Calculated properties

When nitrogen substituting for oxygen together with added hydrogen near the amorphous Al2O3/amorphous InGaZnO4 interface (distance from interface 1 into the amorphous InGaZnO4: 2.5 Å) is calculated with r²SCAN (remark: one site in one model; a metastable level in HSE06; the glass itself may hold the carrier; the same calculation in HSE06 missed its lab check), the ε(+1/0) − E_VBM, a-InGaZnO4 is 0.13 eV.
When V_O defect in the interface region of a-SiO2 on a-InGaZnO4, interface model 2 (distance from interface 1 into the amorphous InGaZnO4: 3.2 Å) is calculated with r²SCAN (remark: one site in one model; the glass itself may hold the carrier; a nearby site is lower; a lower state of another sort isn't counted; a lower structure may be missing; the same calculation in HSE06 missed its lab check), the ε(+2/0) − E_VBM, a-InGaZnO4 is 1.36 eV.
We ran HSE on near-interface oxygen vacancy in a-HfO2/a-InGaZnO4 (distance from interface 1 into the amorphous HfO2: 0.0 Å) (remark: one site in one model; one charge is only metastable; includes a wider rearrangement of the stack; this method missed its lab check) and found that its ε(+1/0) − E_VBM, a-InGaZnO4 is 2.69 eV.